ScInAl2N4 in R-3m, (11-20) surface, 6.2 Å film | rev-vdW-DF2 (remark: doubtful: it includes the strain energy of another functional's geometry) | surface energy γ: 2.22 J m⁻²
Cd2TeS in P-4m2, neutral Te interstitial, 32-atom cell | PBE | maximum host-atom displacement: 1.373 Å
TaNbC2 in P-6m2, (11-20) surface, 6.0 Å film | PBEsol | average nearest-neighbor distance: 2.100 Å | z_max − z_min of the slab's atomic positions: 4.412 Å | minimum distance between any two atoms: 2.027 Å
TiAsCl in P3m1, sheet, 3 layers | PBE+D3(BJ) | cleaving energy: 0.45 J m⁻²